Calculated properties

## beta-Si3N4 (space group P63/m), vanadium (V, which isn't a vacancy) on Si's site, charge -2, spin 3/2, about Cs symmetry, nucleus: V with 4 N at 1.98 to 2.00 Å, part of the defect and with the most spin
DD-PBE0 on HSE06 geometries results
remark: not checked against measurements
CQ(⁵¹V): 8.47 MHz